First-principles data

## Nb on W's site in free-standing monolayer WS2 (2H) under 4% biaxial tension
HSE06 results
stable charge state at midgap Fermi level: -1 e
most positive thermodynamically stable charge: 0.00 e
stable charge state, min.: -1 e

## carbon ad-atom on a single freestanding sheet of 2H-phase WSe2
r2SCAN+rVV10 results
stable charge state at midgap Fermi level: 0.00 e